{"compound": "HfP(001) surface", "space_group": "Fm-3m", "system": "d_slab = 15.7 Å", "method": "LDA", "density of states within about 0.2 eV of the Fermi level [states/eV per atom]": 0.405}
{"compound": "Sn", "space_group": "Imma", "method": "PBEsol", "density of states within about 0.2 eV of the Fermi level [states/eV per atom]": 0.495, "mean Fermi velocity [10⁵ m/s]": 12.39}
{"compound": "CoNiAl2", "system": "(110) film, about 10 Å thick", "method": "PBE", "density of states within about 0.2 eV of the Fermi level [states/eV per atom]": 0.538, "spin polarisation near the Fermi level [%]": 13.96, "largest spin moment on one atom [μB]": 0.398}
{"compound": "W3Mo2(100) surface", "space_group": "C2/m", "system": "d_slab = 6.4 Å", "method": "r²SCAN", "density of states within about 0.2 eV of the Fermi level [states/eV per atom]": 0.883}
{"compound": "TaNbW2Mo2", "space_group": "Amm2", "system": "(010) surface, 9.0 Å film", "method": "PBEsol", "density of states within about 0.2 eV of the Fermi level [states/eV per atom]": 0.782}
{"compound": "WMo2(001) surface", "space_group": "Fmmm", "system": "d_slab = 20.0 Å", "method": "PBE", "density of states within about 0.2 eV of the Fermi level [states/eV per atom]": 0.715}
{"compound": "InSbTe3", "space_group": "R3m", "system": "sheet, 3 layers", "method": "LDA", "remark": "doubtful", "density of states within about 0.2 eV of the Fermi level [states/eV per atom]": 0.170}
{"compound": "B2 CoAl(110) surface", "system": "d_slab = 8.0 Å", "method": "PBE", "density of states within about 0.2 eV of the Fermi level [states/eV per atom]": 0.731}
{"compound": "C54 TiGe2(001) surface", "system": "d_slab = 13.1 Å", "method": "LDA", "density of states within about 0.2 eV of the Fermi level [states/eV per atom]": 0.719}
{"compound": "In2AlNSb2(100) surface", "space_group": "I-4m2", "system": "d_slab = 8.2 Å", "method": "PBEsol", "density of states within about 0.2 eV of the Fermi level [states/eV per atom]": 0.159}
{"compound": "HfTaSe4", "space_group": "C2/m", "system": "two-dimensional crystal, number of layers: 4", "method": "LDA", "density of states within about 0.2 eV of the Fermi level [states/eV per atom]": 0.352}
{"compound": "PaC2(001) surface", "space_group": "I4/mmm", "system": "d_slab = 6.1 Å", "method": "PBEsol", "density of states within about 0.2 eV of the Fermi level [states/eV per atom]": 1.389}
{"compound": "Li2AgP", "space_group": "P6_3/mmc", "method": "PBE", "density of states within about 0.2 eV of the Fermi level [states/eV per atom]": 0.069}
{"compound": "PtPdSi2", "space_group": "Pmn21", "method": "PBE", "density of states within about 0.2 eV of the Fermi level [states/eV per atom]": 0.231}
{"compound": "CoFe", "system": "(010) film, about 10 Å thick ({110} on the underlying cubic axes), with Mn for the outermost Fe", "method": "PW91", "density of states within about 0.2 eV of the Fermi level [states/eV per atom]": 0.975, "spin polarisation near the Fermi level [%]": -41.59, "largest spin moment on one atom [μB]": 3.151}
{"compound": "NbAs2(100) surface", "space_group": "C2/m", "system": "d_slab = 12.1 Å", "method": "PBEsol", "density of states within about 0.2 eV of the Fermi level [states/eV per atom]": 0.456}
{"compound": "NiCu", "system": "(101)-cut slab, film thickness ~8 Å, {111}-oriented with respect to the parent cubic axes, Ru in place of the outermost Cu", "method": "RPBE", "density of states within about 0.2 eV of the Fermi level [states/eV per atom]": 1.476}
{"compound": "TaInS2(11-20) surface", "space_group": "P-6m2", "system": "d_slab = 10.0 Å", "method": "PBEsol", "remark": "doubtful", "density of states within about 0.2 eV of the Fermi level [states/eV per atom]": 0.420}
{"compound": "HfN", "space_group": "P63/mmc", "system": "(10-10) surface, 10.8 Å film", "method": "PBEsol", "density of states within about 0.2 eV of the Fermi level [states/eV per atom]": 0.373}
{"compound": "Te(001) surface", "space_group": "Pm-3m", "system": "d_slab = 12.8 Å", "method": "PBEsol", "density of states within about 0.2 eV of the Fermi level [states/eV per atom]": 0.558}
{"compound": "HfTiGeSi3", "space_group": "C2", "method": "PBE", "density of states within about 0.2 eV of the Fermi level [states/eV per atom]": 0.346}
{"compound": "Sc", "system": "(111) film, about 8 Å thick, with Zr for the outermost Sc", "method": "MS2", "density of states within about 0.2 eV of the Fermi level [states/eV per atom]": 2.468}
{"compound": "CuZnS2(11-20) surface", "space_group": "P3m1", "system": "d_slab = 5.6 Å", "method": "PBE", "density of states within about 0.2 eV of the Fermi level [states/eV per atom]": 0.527}
{"compound": "FeCoTe2(100) surface", "space_group": "Imm2", "system": "d_slab = 7.9 Å", "method": "PBEsol", "density of states within about 0.2 eV of the Fermi level [states/eV per atom]": 0.815, "spin polarisation near the Fermi level [%]": -14.14, "largest spin moment on one atom [μB]": 1.918}